Computed values

MnS3Sb (R-3, No. 148), (0001)-plane biaxial strain: -0.8% by vdW-DF-C09 → computed band gap 0.3 eV
AlS6Ti2Tl (Pmm2, No. 25) by PBE0 → computed band gap 2.5 eV
BaO6SrZr2 (P4/mmm, No. 123), P = 6 GPa by PBE0@PBE → computed band gap 5.8 eV
ordered Ge0.9Si0.1 (R3m, No. 160) by DFT-PBEsol → computed band gap 0.2 eV